monoclinic V4Cr3 (Cm) | SevenNet-l3i5 (machine-learned potential) | lowest optical phonon at the zone centre (negative if imaginary) 132.1 cm⁻¹
hexagonal Mn4ZnGaC2 (P-6m2) | r²SCAN (remark: doubtful) | lowest optical phonon at the zone centre (negative if imaginary) 86.50 cm⁻¹